Calculated properties

We ran r²SCAN+rVV10 on the (210) surface plane of SrAu2Bi4 in P42/mnm, No. 136 (remark: perhaps lowered by a distortion) and found that its specific surface energy is 0.51 J m-2.